r2SCAN gives IrMoSi (Pnma, #62) a free-carrier plasma frequency of 1.55 eV, an RMS Fermi velocity of 2.30 ×10⁵ m/s, a ρ·λ of 52.4 ×10⁻¹⁶ Ω m², a minimum plasma energy ħω_p of 1.39 eV, an ωp,max of 1.75 eV and an electrical resistivity times electron mean free path (ρ·λ) for transport along the best axis of 38.1 ×10⁻¹⁶ Ω m².